{"formula": "gaseous TeEtF⁺", "case": "doublet, cation of: ethylfluorotellurium", "xc": "ωB97X-D3(BJ)", "distance from central Te to ligand C [Å]": 2.097, "Te-F internuclear distance [Å]": 1.853, "angle subtended at Te by C and F [deg]": 95}
{"formula": "non-crystalline In–Ga–Zn oxide with [In]:[Ga]:[Zn] = 1:3:2", "case": "O atom (bonded to 1 In and 2 Ga; 3.07 Å from the defect) at interstitial H (charge +1; as a hydroxyl; nearest metals Ga at 2.4 Å, In at 2.7 Å, In at 2.7 Å, Ga at 3.0 Å and Zn at 3.3 Å)", "xc": "HSE06 on r2SCAN geometries", "remark": "such values missed their lab check; a learned potential made the glass", "electric quadrupole coupling constant C_Q of the O-17 nucleus [MHz]": 5.89}